Simulation summary

SiMe3Cl adsorbed on Si(110), with one H on each top Si atom, coverage 0.80 per nm², intact | r2SCAN+rVV10 | shortest nonbonded distance from adsorbate Cl to surface H: 3.08 Å
HCl adsorbed on β-Si3N4(0001) with 6.0 NH2 and 6.0 NH per nm², coverage 0.67 per nm², intact | r2SCAN+rVV10 (remark: at best metastable, as a reacted form is lower in r2SCAN+rVV10) | shortest nonbonded distance from adsorbate Cl to surface H: 2.83 Å | largest change in Cl-H bond length on adsorption: 0.003 Å
MoCl5 adsorbed on 4H-SiC(0001), with one OH on each top Si atom, coverage 1.02 per nm², intact | r2SCAN+rVV10 (remark: the gap nearly closes, so it's sensitive to the cell and method; an idealized termination) | shortest nonbonded distance from adsorbate Cl to surface H: 2.71 Å | largest change in Mo-Cl bond length on adsorption: 0.061 Å
SiMe3Cl adsorbed on amorphous SiO2 with 4.1 Si-CH3 per nm², coverage 0.69 per nm², intact | r2SCAN+rVV10 (remark: one small patch, and a learned potential made the glass) | shortest nonbonded distance from adsorbate Cl to surface H: 2.76 Å | largest change in Si-Cl bond length on adsorption: 0.013 Å
HCl adsorbed on AlN(10-10) whose surface Al and N atoms each bind a single F and a single H, respectively, coverage 1.08 per nm², intact | r2SCAN+rVV10 | shortest nonbonded distance from adsorbate Cl to surface H: 2.61 Å | largest change in Cl-H bond length on adsorption: 0.011 Å